When Ti-doped β-Ga2O3 (C2/m, 1.67% of Ga sites substituted, 6.3×10²⁰ cm⁻³) (charge-neutral periodic doping, site bonded to 6 oxygen atoms, cell fixed to the undoped r2SCAN lattice, no spin-orbit interaction) is calculated with DFT (r2SCAN) (remark: not checked against measurements; dopant states pin the Fermi level, so the carrier count is an estimate), the mean energy of the lowest minority-spin Ti d level in the conduction band above the valence band edge is 4.95 eV, the lower edge of the lowest minority-spin Ti d band in the conduction band relative to the VBM is 4.76 eV, the top of the lowest titanium d level, minority spin, in the conduction band, above the valence band edge is 5.07 eV, the fractional occupation of the lowest minority-spin Ti d level in the CB is 0.0 % and the Ti contribution to the lowest Ti d level in the conduction band, minority-spin channel is 72 %.